Computed values

tetragonal FeNiAl2 intermetallic (No. 123)
functional: PBEsol
bulk modulus K: 184 GPa